Compound & Symmetry & System & Functional & Remark & Result \\
\hline
beta-gallium oxide & - & Be-for-Ga substitution adjacent to a Ca-for-Ga substitution, q = -1, S = 1/2, 4-fold and 6-fold coordinated Ga sites with mean O–Ga distances of 1.84 and 2.00 Å, approximate C1 symmetry & hybrid DFT (HSE06) & - & net spin on all the Be atoms -0.01 electrons; net spin on all the Ca atoms 0.00 electrons; net spin on all the Ga atoms -0.01 electrons; net spin on all the O atoms 1.02 electrons \\
diamond (carbon) & - & substitutional Be impurity adjacent to the H interstitial, Q = 0, S = 1/2, point group ~Cs & hybrid DFT (HSE06) & probably depends on the cell's size & net spin on all the Be atoms 0.07 electrons; net spin on all the C atoms 0.90 electrons; net spin on all the H atoms 0.03 electrons \\
4H-silicon carbide & P6₃mc, hexagonal & Be-for-C substitution, 4H, C(k) site, q = -1, S = 1/2, approx. Cs symmetry & PBEsol on HSE06 geometries & - & net spin on all the Be atoms 0.29 electrons; net spin on all the C atoms 0.34 electrons; net spin on all the Si atoms 0.37 electrons \\